ωB97M-V//ωB97X-D3(BJ) predicts that the gas-phase EI fragmentation GeFI2 + e⁻ → [GeI2]⁺ + F + 2e⁻ (remark: not checked against measurements) has a thermochemical threshold energy at 0 K of 12.41 eV.

ωB97M-V//ωB97X-D3(BJ) predicts that fragmentation of a free GaF molecule into atomic gallium and the F⁻ anion upon electron capture (remark: not checked against measurements) has a thermochemical threshold energy at 0 K of 2.63 eV.

transition-state theory on rev-vdW-DF2//r2SCAN+rVV10 predicts that the reaction SiMe3(NEt2) → C7H18NSi* + H* (by C-H scission, with the H going to the surface's N; SiMe3(NEt2) = (diethylamino)trimethylsilane) on bare TiN(100) surface (1.16 nm² cell, gas at 10 Pa) (remark: this method missed its lab check on sticking probabilities; the product can fall back, so it assumes a further step that takes 1 s; with estimated vibrations) has a log10 of the net rate per site in s⁻¹, ignoring competing reactions (150 °C) of -17.2, a log10 of the net rate per site in s⁻¹, ignoring competing reactions (250 °C) of -16.7, a log10 of the net rate per site in s⁻¹, ignoring competing reactions (350 °C) of -16.3 and a log10 of the net rate per site in s⁻¹, ignoring competing reactions (450 °C) of -16.1.

r2SCAN predicts that interstitial hydrogen in amorphous gallium zinc oxide (Ga:Zn = 5:1) (charge 0, with H bonded to Zn at 1.83 Å, and 2.27 Å from the nearest O) (remark: a learned potential made the glass) has a Bader charge of H of -0.06 e.

PBEsol ΔSCF on HSE06 geometries gives an Al atom (bonded to 6 O at 1.79 to 2.15 Å; 0.7 Å into the amorphous Al2O3 from the interface) in a stack of interface model of orthorhombic Hf0.5Zr0.5O2(100) on a-Al2O3 (remark: atoms' shifts narrowly missed their lab check; one small model of the interface; the alloy is an ordered stand-in; the frozen core made Al's shifts 12% off in test molecules) a core-level Al 2p binding-energy shift (relative to the mean line inside the amorphous Al2O3) of -0.60 eV, an initial-state part of the Al 2p shift (relative to the mean line inside the amorphous Al2O3) of -0.34 eV and a final-state (screening) part of the Al 2p shift (relative to the mean line inside the amorphous Al2O3) of -0.26 eV.

LAK on r2SCAN geometries gives a Zn atom (bonded to 4 O; to 5 O without the defect; 3.86 Å from the defect) at interstitial H (charge -1; as H on metal; nearest metals Zn at 1.7 Å, Zn at 1.7 Å, Zn at 1.8 Å, In at 2.9 Å and Zn at 3.3 Å) in amorphous In-Ga-Zn-O (In:Ga:Zn = 5:1:6) (remark: such values missed their lab check; a learned potential made the glass; usually not the lowest form at this charge; includes a lasting rearrangement of the glass) a quadrupole coupling C_Q of ⁶⁷Zn of -16.6 MHz.

PBE0-D3(BJ) predicts that the gas-phase reaction LaCl3(AsH3) → LaCl3 + AsH3 (remark: not checked against measurements) has a bond dissociation enthalpy at 298 K of 56.2 kJ/mol and a reaction entropy at 298 K and 1 bar of 135 J/(mol K).

rev-vdW-DF2 predicts that the NH3 adsorbate on the Co/Si-terminated CoSi(100) facet (remark: this method missed its lab check) has an adsorption energy (negative if bound) of -1.23 eV.